Computed values

When a neutral v_Th center in monoclinic PbThRb2S4 [P2/m, #10] (32-atom cell, from the pure elements) is calculated with GAM (remark: doubtful: it includes the strain energy of another functional's geometry), the defect formation energy is 8.8 eV.
When a neutral Cd_Po center in cubic CdPo [F-43m, #216] (32-atom cell, Cd-rich) is calculated with DFT-PBEsol, the defect formation energy is 2.2 eV.
We ran DFT-r2SCAN on a neutral B_i center in rhombohedral MgB [R-3m, #166] (52-atom cell, B-rich) and found that its defect formation energy is 1.9 eV.
We ran DFT-PBEsol on a neutral Au_Ag center (6-fold site) in monoclinic AuAg3S2 [C2/c, #15] (24-atom cell, from the pure elements) and found that its defect formation energy is 0.2 eV.
When a neutral Ag_Y center in orthorhombic HfAgYS4 [Imma, #74] (28-atom cell, from the pure elements) is calculated with DFT-r2SCAN, the defect formation energy is 7.2 eV.
We ran MACE-MPA-0 (machine-learned potential) on a neutral v_N center (1-fold site) in orthorhombic PbN2S2 [P212121, #19] (40-atom cell, from the pure elements) (remark: doubtful: it includes the strain energy of another functional's geometry) and found that its defect formation energy is -0.1 eV.
We ran DFT (LDA) on a neutral Hg_i center in orthorhombic Hg2CdTe3 [Pmm2, #25] (24-atom cell, from the pure elements) (remark: doubtful: it includes the strain energy of another functional's geometry) and found that its defect formation energy is 0.9 eV.
We ran rMS-RPBEl on a neutral Pd_Zn center in rhombohedral ZnPd3Ca2 [R-3m, #166] (24-atom cell, from the pure elements) and found that its defect formation energy is 0.0 eV.
When a neutral v_Ta center in tetragonal TaCaGe [P4/nmm, #129] (24-atom cell, from the pure elements) is calculated with DFT-HSE06 (remark: doubtful: it includes the strain energy of another functional's geometry), the defect formation energy is 2.9 eV.
When a neutral v_F center (11-fold site) in hexagonal CaF2 [P-62m, #189] (54-atom cell, Ca-rich) is calculated with DFT-r2SCAN, the defect formation energy is 0.7 eV.
When a neutral v_Cu center (9-fold site) in hexagonal Cu4Hf3Si2 [P-62m, #189] (27-atom cell, from the pure elements) is calculated with DFT-r2SCAN, the defect formation energy is 1.0 eV.
We ran MS0 on a neutral Va_V center in tetragonal VSiSb [P4/nmm, #129] (24-atom cell, from the pure elements) (remark: doubtful: it includes the strain energy of another functional's geometry) and found that its defect formation energy is 2.5 eV.
When a neutral v_S center (site 1 of 2) in rhombohedral ordered CdS0.8Se0.2 [R-3m, #166] (30-atom cell, from the pure elements) is calculated with DFT-r2SCAN, the defect formation energy is 3.0 eV.
We ran DFT-PBEsol on a neutral Nb_Ru center (site 1 of 2) in tetragonal Ru3Nb5 [P4/mmm, #123] (32-atom cell, Ru-rich) and found that its defect formation energy is -0.2 eV.
When a neutral v_Ba center (site 4 of 4) in orthorhombic AlAu3Ba4 [Pmm2, #25] (32-atom cell, from the pure elements) is calculated with optPBE-vdW (remark: doubtful: it includes the strain energy of another functional's geometry), the defect formation energy is 1.7 eV.
We ran DFT-r2SCAN on a neutral Li_i center in cubic TiSiO4 [F-43m, #216] (24-atom cell, from the pure elements) and found that its defect formation energy is 1.1 eV.
We ran DFT-HSE06 on a neutral Hg_Se center in tetragonal ordered Hg0.5Zn0.5Se [P-4m2, #115] (32-atom cell, from the pure elements) and found that its defect formation energy is 2.6 eV.
When a neutral v_Sn center (site 2 of 3) in orthorhombic ordered Sn0.375Ge0.625 [Pmm2, #25] (32-atom cell, Sn-rich) is calculated with DFT-PBEsol, the defect formation energy is 1.4 eV.
We ran DFT-PBEsol on a neutral Al_W center (site 3 of 4) in trigonal AlW4NbN6 [P3m1, #156] (48-atom cell, from the pure elements) and found that its defect formation energy is -0.2 eV.
When a neutral v_Pt center (next to 2 Cu and 10 Pt) in tetragonal CuPt8 [I4/mmm, #139] (27-atom cell, Pt-rich) is calculated with DFT-PBEsol, the defect formation energy is 1.2 eV.
We ran SOGGA on a neutral v_Ga center (site 2 of 2) in rhombohedral Ga6InP7 [R3, #146] (28-atom cell, from the pure elements) (remark: doubtful: it includes the strain energy of another functional's geometry) and found that its defect formation energy is 4.6 eV.
We ran PET-OMAD-S (machine-learned potential) on a neutral Sn_S center (site 4 of 6) in trigonal SnMo2S6 [P3m1, #156] (36-atom cell, from the pure elements) (remark: doubtful: it includes the strain energy of another functional's geometry) and found that its defect formation energy is 2.2 eV.
We ran DFT-r2SCAN on a neutral As vacancy (next to 4 Mg) in CsMg2Cd2As3 [P4mm] (32-atom cell, from the pure elements) and found that its defect formation energy is 3.6 eV.
When a neutral v_Ir center (next to 8 Ir and 5 Si) in orthorhombic CoIr3Si2 [Pmc21, #26] (24-atom cell, from the pure elements) is calculated with r2SCAN+rVV10 (remark: doubtful: it includes the strain energy of another functional's geometry), the defect formation energy is 1.2 eV.
When a neutral v_Cu center in trigonal Mn2Cu2Ca3As4 [P-3m1, #164] (33-atom cell, from the pure elements) is calculated with DFT-r2SCAN, the defect formation energy is 0.3 eV.
When a neutral Pd vacancy (site 3 of 4) in MgHf2Pd9 [P4/mmm] (24-atom cell, from the pure elements) is calculated with DFT-HSE06 (remark: doubtful: it includes the strain energy of another functional's geometry), the defect formation energy is 2.2 eV.
When a neutral v_Se center (site 5 of 8) in monoclinic ordered Hg0.125Zn0.875Se [Pm, #6] (32-atom cell, from the pure elements) is calculated with PET-MAD-S 1.6 (machine-learned potential), the defect formation energy is 2.4 eV.
We ran PET-OMAD-S (machine-learned potential) on a neutral Ga_Ta center in tetragonal Ga2Pd9Ta [P4/mmm, #123] (48-atom cell, from the pure elements) and found that its defect formation energy is 0.5 eV.
We ran mBEEF on a neutral Ag_i center in trigonal PtAgRbF6 [P312, #149] (27-atom cell, from the pure elements) (remark: doubtful: it includes the strain energy of another functional's geometry) and found that its defect formation energy is 1.8 eV.
When a neutral Si_Sn center in orthorhombic ordered Sn0.25Si0.75 [Pmmn, #59] (32-atom cell, Sn-rich) is calculated with rVV10 (remark: doubtful: it includes the strain energy of another functional's geometry), the defect formation energy is -0.6 eV.
We ran PET-OMat-S (machine-learned potential) on a neutral P interstitial in YbP [Fm-3m] (32-atom cell, Yb-rich) and found that its defect formation energy is 6.0 eV.
When a neutral Fe vacancy (next to 4 Co and 4 Fe) in MnFe3Co [I4mm] (25-atom cell, from the pure elements) is calculated with PET-OMat-S (machine-learned potential), the defect formation energy is 2.1 eV.